Calculations on the gas-phase reaction MgCp2(PH3) → MgCp2 + PH3 with ωB97M(2)//PBE0-D3(BJ) (remark: not checked against measurements; a ligand is only loosely held) yield a bond dissociation enthalpy at 298 K of 6.7 kJ/mol.
Calculations on the gas-phase reaction LaCp2(OtBu) → LaCp2 + OtBu with ωB97M(2)//PBE0-D3(BJ) (remark: not checked against measurements) yield a bond dissociation enthalpy at 298 K of 480.9 kJ/mol.